First-principles data

β-ZrF4(-111), reaction Zr* + 4 F* + H2(g) → Zr vacancy + ZrHF3(g) + HF(g) at a top Zr atom (originally bonded to 6 F), 1.80 nm² cell | r2SCAN+rVV10 (remark: this method missed its lab check on which materials etch) | overall reaction energy, normalized per atom removed 5.00 eV
amorphous In-Zn mixed oxide with a molar In-to-Zn ratio of 1:1, O atom (bonded to 4 In; 3.29 Å from the defect) at interstitial H (charge -1; as a hydroxyl; nearest metals Zn at 2.5 Å, Zn at 2.7 Å, In at 2.8 Å, In at 2.8 Å and In at 3.0 Å) | DFT (r2SCAN) (remark: not checked against measurements; a learned potential made the glass; it may ionize in a larger cell; metals trap two of the electrons, and in HSE06 such forms are almost never as stable as charge +1; without the cell's charged background, about 0.2 eV higher per unit of positive charge; with the core hole its sign may differ) | O 1s BE shift (initial state only) vs. mean O BE of the defect-free film -0.05 eV | initial-state chemical shift of the O 1s XPS binding energy from the same atom's defect-free value 0.13 eV
WN (Pm-3m), K migration by the interstitial mechanism | RPBE on r2SCAN geometries (remark: not checked against measurements) | 3D migration barrier 3.70 eV | highest saddle-point energy along the K diffusion path relative to bulk K 10.27 eV
β-Si$_{3}$N$_{4}$(0001) surface terminated with 6.0 NH$_{2}$ and 6.0 NH per nm², band of the symmetric C-H stretch of CH3 bonded to C (2 modes per cell) at the reacting site before the step N-Hf(NH2)(NEtMe)2* + NH3 → N-Hf(NH2)2(NEtMe)* + HNEtMe (earlier: Hf(NEtMe)4 binds at N-H and loses NEtMe as HNEtMe, then NH3 replaces the grafted group's NEtMe with NH2, releasing HNEtMe), in-plane cell area of 1.5 nm² | rev-vdW-DF2 (remark: such values missed their lab check in r2SCAN+rVV10) | intensity-weighted ⟨ν̃_harm⟩ 2926 cm^-1
RuSi (Pm$\bar{3}$m), Ta substituting for Ru ($\mathrm{Ta_{Ru}}$), Δμ$_{i}$ ≤ 0 and vacancy E$_{f}$ ≥ 0 as the only bounds on the rich limits, no limits from other compounds | DFT (r2SCAN) (remark: not checked against measurements) | Ta impurity formation energy in the Ru-rich limit, referenced to bulk Ta 0.94 eV | Ta impurity formation energy in the Si-rich limit, referenced to bulk Ta 0.67 eV
bare Rh(111) slab, C atom (in CH3; bonded to 3 H, and to 3 Rh of the surface; one of 2 alike) of the adsorbed product of the step AlMe2* → AlMe* + Me* (earlier: AlMe3 monomer dissociates at its bond to Me), at a coverage of 1.01/nm² | r2SCAN ΔSCF on r2SCAN+rVV10 geometries (remark: not checked against measurements; the product may have lower forms) | ΔBE(C 1s) vs. C bonded to 3 H and Al in AlMe3(g) (adsorbate-free surface work function added) -0.28 eV | initial-state part of the C 1s shift (relative to C bonded to 3 H and Al in gaseous AlMe3, after adding the adsorbate-free surface's work function) 3.11 eV | final-state (screening) part of the C 1s shift (relative to C bonded to 3 H and Al in gaseous AlMe3, after adding the adsorbate-free surface's work function) -3.39 eV
O vacancy near the interface of SiO$_{2}$ on the polar faces of GaN, 5.5 Å into the amorphous SiO2 from interface 2, the N face, (000-1), of GaN against SiO2, total charge 0, reaction: Si-Si + H2 → Si-H + H-Si | hybrid DFT (HSE06) (remark: one path at one site in one model; may include a change elsewhere in the stack; not checked against measurements) | forward activation energy 1.92 eV | reverse activation energy 3.29 eV | E$_{FS}$ − E$_{IS}$ -1.37 eV
α-CaF$_{2}$, Cr in an interstitial position ($\mathrm{Cr_{i}}$), in the lowest-energy configuration along its migration path | DFT (PBEsol) (remark: depends on the cell's size; not checked against measurements) | relaxation volume at charge +1, Fermi level at the top of the valence band 13.7 Å3 | relaxation volume in charge state +1 with the Fermi level at the conduction band minimum 24.6 Å3
wurtzite ZnO (P63mc), S on O's site, charge +1, spin 1/2, about C1 symmetry, nucleus: O with 4 Zn at 1.94 to 1.99 Å, 3.28 Å from the atom with the most spin | DD-PBE0 on HSE06 geometries (remark: this charge is never the stable one; not fully relaxed; probably depends on the cell's size; sensitive to the k-mesh) | Fermi contact hyperfine coupling a$_{iso}$ of ¹⁷O -2.83 MHz | anisotropic part b of the ¹⁷O hyperfine interaction (A∥ = a$_{iso}$ + 2b) -6.44 MHz | site spin magnetisation (Voronoi-cell integration) 0.035 electrons
amorphous InGaZnO_x (In/Ga/Zn molar ratio 1/1/2), hydroxyl's H at interstitial H (charge -1; with two electrons trapped on metals) | HSE06 on r2SCAN geometries (remark: such values missed their lab check, which had only other elements; a learned potential made the glass; most sites may ionize in a larger cell; some sites aren't minima in HSE06; most sites include a lasting rearrangement of the glass; most sites are probably less stable than at charge +1) | site-averaged ²H NMR quadrupolar coupling magnitude C_Q (12 sites whose oxygen is bonded to 1 indium and 2 zinc neighbours) 0.240 MHz | ⟨abs(C_Q)⟩ of ²H over 4 sites whose O is bonded to 3 Zn 0.225 MHz
amorphous Ga2O3, O atom (bonded to 3 Ga at 1.78 to 2.00 Å), defect-free, quenched sample 8 | DFT (r2SCAN) (remark: such values missed their lab check; a learned potential made the glass; the sign means little, as η is near 1) | C_Q (e²qQ/h) of ¹⁷O 4.93 MHz | quadrupole asymmetry parameter η 0.93
θ-Al$_{2}$O$_{3}$ (C2/m), vacancy-N pair ($\mathrm{v_{Al}}$–$\mathrm{N_{O}}$), charge +1, spin 1/2, on the Al site with 4 O at a mean 1.77 Å and the O site with 3 Al at a mean 1.83 Å, about C1 symmetry, nucleus: O with 3 Al at 1.74 to 1.90 Å, 2.63 Å from the atom with the most spin | PBEsol on HSE06 geometries | Fermi contact hyperfine coupling a$_{iso}$ of ¹⁷O -8.33 MHz | anisotropic part b of the ¹⁷O hyperfine interaction (A∥ = a$_{iso}$ + 2b) -3.85 MHz | ¹⁷O nuclear quadrupole coupling e²Qq/h 2.89 MHz | site spin magnetisation (Voronoi-cell integration) 0.023 electrons
surface reaction SiH$_{2}$I$_{2}$* → SiH$_{2}$I* + I* over IrSi(011), Si-terminated, axes b < a < c, with a preadsorbed Ir density of 19.1 per nm², in-plane cell area 1.57 nm² | rev-vdW-DF2 (remark: this method missed its lab check on clean surfaces' barriers; the surface itself rearranges; the saddle is mainly another motion than the bond's breaking; the clean surface's value is doubtful) | transition-state energy relative to that on the clean surface, both referenced to the gas phase -0.78 eV
amorphous InGaZnO_x (In/Ga/Zn molar ratio 10/1/1), hydroxyl's O at interstitial H (charge +1) | r2SCAN with half a core hole (remark: such values missed their lab check; a learned potential made the glass; some sites aren't minima in HSE06; some sites include a lasting rearrangement of the glass) | mean O K-edge absorption onset over the 13 sites bonded to 3 In (cross-section threshold 0.25 Mb, 1 eV broadening, calibrated to the measured ZnO peak) 533.29 eV | centroid of the O K-edge X-ray absorption spectrum between 528 and 548 eV, broadened by 1 eV, aligned to the experimental peak of ZnO and averaged over 28 sites 539.92 eV | O K-edge XANES centroid energy (min. of 28 sites, range 528–548 eV, broadening 1 eV, calibrated to the expt. ZnO peak) 539.47 eV | O K-edge XANES centroid energy (max. of 28 sites, range 528–548 eV, broadening 1 eV, calibrated to the expt. ZnO peak) 540.45 eV | O K-edge centroid scatter (1σ, 28 sites) 0.27 eV | center of gravity of the O K-edge absorption from 528 to 548 eV (mean of the 6 sites coordinated to 2 In, 1 eV broadening, energy scale calibrated to the measured ZnO peak) 539.83 eV
F interstitial at the B20-CoSi(001)/Ti(0001) CSL interface, interfacial solute density of one atom per 1.15 nm², 6:15 surface cells in coincidence at 0°, titanium layer strained by 3.4% and -0.5% | DFT (r2SCAN) (remark: this method missed its lab check; an idealized interface, with no sites tried inside the Ti; the partner has distorted; r2SCAN probably overstates its magnetism; a lower, rearranged form isn't counted; may not be fully relaxed; the host has moments that may be an artifact; the interface was relaxed in a higher electronic state; the conductor would break within itself first) | free-surface minus interface segregation energy per solute atom (Rice-Wang, negative = embrittling), with the solute on the CoSi fracture surface -0.10 eV | ΔW$_{sep}$/A, solute on the CoSi fracture surface -0.01 J m-2
amorphous Si$_{44}$O$_{66}$ cell representing SiOₓ at x = 1.5, reaction Si-O + H2 → Si-H + H-O of one molecule with one Si-O bond, single typical bond, r = 1.62 Å, nearest neighbors 3 O + 1 Si for the attacked Si and 2 Si for the leaving O, θ(Si–O–Si) = 148° | r2SCAN+rVV10 (remark: barely checked against measurements; the glass is a bond-switching model; probably about 0.2 eV too low, to judge by coupled cluster on molecules) | reaction barrier measured from the free molecule and the empty glass 2.65 eV | E$_{a}$ (from the molecule's lowest state next to the bond) 2.70 eV
monoclinic HfO2 (P21/c), C on O's site next to Mg on Hf's site, charge -2, on the O site with 3 Hf at 2.04 to 2.14 Å, atom: C with 1 O at 1.59 Å and 3 Hf at 2.15 to 2.33 Å, part of the defect | r2SCAN ΔSCF (remark: such values missed their lab check) | C 1s binding energy minus that of interstitial carbon in charge state +4 -10.14 eV | initial-state contribution to the C 1s core-level shift relative to interstitial C in charge state +4 -8.82 eV | final-state relaxation contribution to the C 1s BE shift (reference: C interstitial at charge +4) -1.32 eV
bare W(110) slab, C atom (in CF; bonded to F, and to 4 W of the surface) of reacted CF3 (split into CF (on W) and 2 × F (on W)), at a coverage of 0.88/nm² | PBEsol ΔSCF on r2SCAN+rVV10 geometries (remark: not checked against measurements; other products may be lower) | C 1s BE shift from C with 4 bonded H neighbors in CH$_{4}$ vapor (WF of the adsorbate-free surface added) -1.12 eV
wurtzite GaN with Sr on 8.33% of the cation sites and Ge on 8.33% of the cation sites, stress-free, one quasi-random Ga40Sr4Ge4N48 cell, lowest unconstrained path found for polarization reversal in 48 formula units | r2SCAN+rVV10 (remark: not checked against measurements) | ferroelectric switching barrier 89.2 meV per formula unit
bulk ZnTe (F-43m) in which Ga substitutes for 6.25% of the Zn (N_Ga = 1.1×10²¹ cm⁻³), periodically repeated neutral impurity, at the pure host's r2SCAN+rVV10 lattice constants, SOC not included | HSE06 on r2SCAN geometries (remark: not checked against measurements; its carriers are neither clearly free nor bound) | calculated band centre of the majority-spin Ga s impurity band in the band gap above the VBM 1.75 eV | calculated bottom of the majority-spin Ga s level in the gap above the valence band edge 1.59 eV | calculated top of the majority-spin-channel Ga s defect band in the gap, referenced to the VBM 1.80 eV | filling fraction of the majority-spin Ga s state in the bandgap 100 % | fraction on the gallium atom of the majority-spin Ga s level in the gap 31 %
ZrN (Fm$\bar{3}$m), one S atom captured by the N monovacancy, vacancy creation plus S insertion beside 6 Zr, H$_{2}$S dissociating to supply S and give off H$_{2}$, removed N at the pure element's chemical potential | PBEsol on rescaled r2SCAN geometries (remark: not checked against measurements) | solution energy E$_{sol}$ excluding zero-point energy 2.76 eV | zero-point-corrected dissolution energy (zero-point term from r²SCAN) 2.70 eV
hexagonal GaN, F-B pair ($\mathrm{F_{N}}$–$\mathrm{B_{Ga}}$), charge +1, spin 1/2, about C1 symmetry, nucleus: F with 2 Ga at 1.95 to 1.97 Å, part of the defect, 2.59 Å from the atom with the most spin | r2SCAN on HSE06 geometries (remark: this charge is never the stable one) | site spin magnetisation (Voronoi-cell integration) 0.119 electrons
Si_C near the 4H-SiC(1$\bar{1}$00)/SiO$_{2}$ interface, site in the amorphous SiO$_{2}$ film, 0.2 Å off interface 2, bonds to 1 oxygen and 3 silicon | hybrid DFT (HSE06) (remark: one site in one model) | net spin polarization N↑ − N↓ in charge state -1 1 μB | shortest bond length of the Si atom, to O, charge state -1 1.698 Å | intrinsic atomic orbital charge, Si atom, q = -1 0.20 e | largest Hirshfeld atomic magnetic moment, on Si, in charge state -1 0.26 μB
first transition state for Si–O bond cleavage in Si(OH)$_{2}$F-OSiH$_{3}$ (SiO$_{2}$ cluster model) by HF in water, 1 further explicit water, etchant at 1 mol/L, associative path; at this point: Si-F forms and 2 H transfers | B3LYP-D4/C-PCM | interatomic distance r(Si-O) for the bond to the departing group 1.632 Å | modulus of the imaginary frequency ω$_{i}$ 209 cm^-1 | bond-forming Si–F distance 2.104 Å | angle θ between the incipient bond and the bond to the leaving group (LG) 84 degrees